Calculations on rhombohedral LiSbOTe in R3m, No. 160 with HSE06@PBE yield a calculated minimum direct band gap of 2.080 eV.

Calculations on tetragonal Hf₃ZrO₈ in P-42m, No. 111 ((001) biaxial strain, ε = -0.75%) with HSE06@PBE yield a calculated minimum direct band gap of 6.560 eV.

Calculations on trigonal MoNb₂N₃ in P-3m1, No. 164 with DFT (PBEsol) yield an average volume per atom of 10.3 Å³ per atom.

With DFT (PBE), we obtain for BaTiTe2H2 in Pmm2 (remark: without LO-TO splitting) a highest-frequency Γ mode without LO–TO splitting of 1290 cm-1.

Calculations on cubic LiPbBr₃ in Pm-3m, No. 221 with DFT (PBEsol) yield a me* of 0.57 m_0.

With PET-MAD-S 1.6 (machine-learned potential), we obtain for Ta2O5 in Cmmm (-1% biaxial strain in the (010) plane) a strain energy of 4.412 meV/atom and a direction-averaged in-plane stress σip (positive for tension) of -5.216 GPa.

Calculations on tetragonal SnSi₃O₈ in P-4m2, No. 115 with SevenNet-0 (machine-learned potential) (remark: without LO-TO splitting) yield a highest-frequency Γ mode without LO–TO splitting of 1171 cm-1.

With HSE03, we obtain for monoclinic In₈P₇Sb in Cm, No. 8 a calculated band gap of 0.27 eV.

With DFT (PBE), we obtain for a nanosheet of ZrSnS₄ a calculated minimum direct band gap of 0.864 eV.

With DFT-LDA, we obtain for Sn5Ge3O8 in Cm a hole conductivity effective mass (directional harmonic mean) of 1.592 m_0.

With hybrid DFT (HSE06), we obtain for a nanosheet of AsNbSe₄ (remark: doubtful) a work function Φ of 5.33 eV.

With DFT (PBE), we obtain for tetragonal Ni₂TlSe₂ in I4/mmm, No. 139 a DOS near EF (about ±0.2 eV) of 0.931 states/eV per atom.

With PET-OMat-S (machine-learned potential), we obtain for rhombohedral Al₈P₅As₂Sb in R3m, No. 160 a frequency of the lowest Γ-point optical mode (negative values denote imaginary frequencies) of 38.88 cm-1.

With rev-vdW-DF2, we obtain for rhombohedral PdTe in R-3m, No. 166 a formation energy from the elements of -0.28 eV per atom. Measurements on PdTe (P63/mmc) find a formation enthalpy of -39 kJ/mol (298 K).

With PET-OMat-S (machine-learned potential), we obtain for tetragonal Mn₃Co₃Sn₂ in P4mm, No. 99 (remark: not the ground state) a formation energy from the elements of 0.09 eV per atom.

Calculations on monoclinic CaLaCu₄Ge₄ in C2/m, No. 12 with DFT (PBE) yield an average volume per atom of 18.1 Å³ per atom.

Calculations on rhombohedral In₂GaAlO₆ in R3, No. 146 (uniaxial [1-100] strain of -2.25%, laterally clamped) with DFT (PBEsol) yield a me* of 0.24 m_0.

Calculations on monoclinic CaZn₃O₄ in Cm, No. 8 with DFT (PBE) yield a formation energy from the elements of -1.73 eV per atom.

Calculations on Ga2InN3 in R3 with AM05 yield a calculated minimum direct band gap of 0.784 eV.

With PET-OMat-S (machine-learned potential), we obtain for In5N2Sb3 in R3m a frequency of the lowest Γ-point optical mode (negative values denote imaginary frequencies) of 20.94 cm-1.

With DFT (r2SCAN), we obtain for GaAlAsSb in R3m a hole conductivity effective mass (directional harmonic mean) of 0.131 m_0.

Calculations on tetragonal Lu₂CuGa₈ in P4/mmm, No. 123 with PET-OMat-S (machine-learned potential) yield a C44 of 35.12 GPa, a ν_VRH of 0.300, a longitudinal wave speed cL in a polycrystal of 3.796 km s⁻¹, a speed of sound (shear waves, polycrystal) of 2.030 km s⁻¹ and a Debye temperature ΘD from the average sound velocity of 256.0 K.

Calculations on hexagonal Fe₂Mo in P6₃/mmc, No. 194 with DFT (PBE) (remark: doubtful) yield a DOS near EF (about ±0.4 eV) of 1.200 states/eV per atom, a spin polarisation in the vicinity of the Fermi level of 10.34 % and a maximum site-projected spin moment of 1.203 μ_B.

Calculations on tetragonal YFe₂B₂ in I4/mmm, No. 139 ((100) biaxial strain, ε = -3%) with DFT (PBE) yield a net spin moment of 0.26 μB per atom.

Calculations on tetragonal KMgLuN₂ in P-4m2, No. 115 (pressurized to 3 GPa) with DFT (PBE) yield a calculated minimum direct band gap of 1.890 eV.

With r2SCAN+rVV10, we obtain for hexagonal TiMg in P-6m2, No. 187 (remark: doubtful: it includes the strain energy of another functional's geometry) an energy relative to the CuPt-type phase of 34.80 meV/atom.

Calculations on trigonal LiInTe₂ in P3m1, No. 156 ((0001) biaxial strain, ε = +0.75%) with PET-MAD-S 1.6 (machine-learned potential) yield a frequency of the lowest Γ-point optical mode (negative values denote imaginary frequencies) of 35.85 cm-1.

Calculations on orthorhombic ZrSiO₄ in Cmmm, No. 65 (pressurized to 6 GPa) with SCAN yield a me* of 0.61 m_0.

With DFT (r2SCAN), we obtain for In6PAs4Sb in Pm (+2% biaxial strain in the (001) plane, other dimensions held) a calculated band gap of 0.00 eV.

With PET-OMAD-S+D3(BJ) (machine-learned potential), we obtain for monoclinic AuInCl₄ in C2/m, No. 12 (remark: without LO-TO splitting) a highest-frequency Γ mode without LO–TO splitting of 276 cm-1.

With DFT (r2SCAN), we obtain for tetragonal Ge₃C in P-4m2, No. 115 (remark: doubtful) a DOS near EF (about ±0.2 eV) of 0.034 states/eV per atom.

With PET-OMAD-S (machine-learned potential), we obtain for Ag2PdBr4 in P4/mmm (remark: without LO-TO splitting) a highest-frequency Γ mode without LO–TO splitting of 272 cm-1.